First-principles data

Sc₃WO [Pm3̄m, #221], on the lattice of Sc3NbO by hybrid DFT (HSE06) => density of states within about 0.2 eV of the Fermi level 0.589 states/eV per atom
SrPtP [P6̄m2, #187] by LAK => density of states within about 0.2 eV of the Fermi level 0.396 states/eV per atom, mean Fermi velocity 6.975 10⁵ m/s
2H-TaS₂ by r²SCAN-L => density of states within about 0.2 eV of the Fermi level 0.801 states/eV per atom
MoAlGe [P3₂12, #153], on the lattice of MoSiGe by DFT (PBEsol) => density of states within about 0.2 eV of the Fermi level 0.579 states/eV per atom
CaCo₂As₂ [P3̄m1, #164] by hybrid DFT (HSE06) => density of states within about 0.2 eV of the Fermi level 0.525 states/eV per atom
RuAgZnSn [F4̄3m, #216], on the lattice of RuRhZnSn by HSEsol => density of states within about 0.2 eV of the Fermi level 0.409 states/eV per atom, mean Fermi velocity 7.640 10⁵ m/s
LiZn₂GaCd [I4̄m2, #119] by DFT (r2SCAN) => density of states within about 0.2 eV of the Fermi level 0.401 states/eV per atom
NbGeAs [P4/nmm, #129] by DFT (PBEsol) => density of states within about 0.2 eV of the Fermi level 0.303 states/eV per atom, Drude plasma energy (mean over directions) 2.423 eV, Drude plasma energy (in the basal plane) 2.389 eV, Drude plasma energy (along c) 2.488 eV, resistivity times mean free path, ρλ (mean over directions) 33.41 10⁻¹⁶ Ω m², resistivity times mean free path, ρλ (in the basal plane) 31.50 10⁻¹⁶ Ω m²
L12 MnNi₃, -1.6% biaxial strain in the (001) plane by r²SCAN+SOC => density of states within about 0.2 eV of the Fermi level 0.512 states/eV per atom, largest spin moment on one atom 3.598 μB, largest orbital moment on one atom, in size 0.031 μB; vs experiment: unstrained MnNi3 (Pm-3m): ordered moment 3.2 μB (for Mn, ordered alloy)
BaMnAs [P4/nmm, #129], on the lattice of BaMnP by DFT (LDA) => density of states within about 0.2 eV of the Fermi level 0.699 states/eV per atom, spin polarisation near the Fermi level -14.94 %, largest spin moment on one atom 1.720 μB
Pt₂AgZn [P4/mmm, #123] by BLYP => density of states within about 0.2 eV of the Fermi level 0.342 states/eV per atom
TaVB₄ [P6/mmm, #191], on the lattice of ScVB4 by MS-B86bl => density of states within about 0.2 eV of the Fermi level 0.487 states/eV per atom
Ti₂InS [R3m, #160] by DFT (r2SCAN) => density of states within about 0.2 eV of the Fermi level 0.796 states/eV per atom, mean Fermi velocity 2.610 10⁵ m/s, Drude plasma energy (mean over directions) 3.220 eV, Drude plasma energy (in the basal plane) 3.692 eV, Drude plasma energy (along c) 1.961 eV, resistivity times mean free path, ρλ (mean over directions) 15.41 10⁻¹⁶ Ω m²
Ti₃ReCo₂ [P4/mmm, #123] by OFR2 => density of states within about 0.2 eV of the Fermi level 0.705 states/eV per atom
BaAl2GaSi [I4mm] by DFT (r2SCAN) => density of states within about 0.2 eV of the Fermi level 0.480 states/eV per atom
kotulskite (PdTe) [P63/mmc], -0.75% uniaxial strain along [0001] by hybrid DFT (HSE06) => density of states within about 0.2 eV of the Fermi level 0.391 states/eV per atom, energy relative to the unstrained cell 0.420 meV/atom, uniaxial stress, positive in tension -0.868 GPa
HfSi [Pnma, #62], on the lattice of TiSi by r²SCAN+rVV10 => density of states within about 0.2 eV of the Fermi level 0.179 states/eV per atom
TiNbMoSi [P4mm, #99] by MS0 => density of states within about 0.2 eV of the Fermi level 0.756 states/eV per atom, mean Fermi velocity 3.352 10⁵ m/s
V₅Al [Cmmm, #65], on the lattice of Nb5Al by DFT (PBEsol) => density of states within about 0.2 eV of the Fermi level 1.384 states/eV per atom
NaZrS₂ [R3̄m, #166] by LDA (VWN) => density of states within about 0.2 eV of the Fermi level 0.410 states/eV per atom, mean Fermi velocity 5.004 10⁵ m/s
WMo₂Ta [P4/mmm, #123], on the lattice of WMo2Cr by DFT (LDA) => density of states within about 0.2 eV of the Fermi level 0.435 states/eV per atom, mean Fermi velocity 8.151 10⁵ m/s
Ca₂Ga₃Ge [Cm, #8] by DFT (r2SCAN) => density of states within about 0.2 eV of the Fermi level 0.337 states/eV per atom, Drude plasma energy (mean over directions) 3.624 eV, resistivity times mean free path, ρλ (mean over directions) 22.27 10⁻¹⁶ Ω m²
CrB-type NbB, +4.5% biaxial strain in the (010) plane by optB86b-vdW => density of states within about 0.2 eV of the Fermi level 0.241 states/eV per atom, mean Fermi velocity 5.088 10⁵ m/s, energy relative to the unstrained cell 80.78 meV/atom, mean in-plane stress, positive in tension 23.26 GPa
Y₃ZnAl₃Si₂ [P6̄2m, #189] by DFT (LDA) => density of states within about 0.2 eV of the Fermi level 0.410 states/eV per atom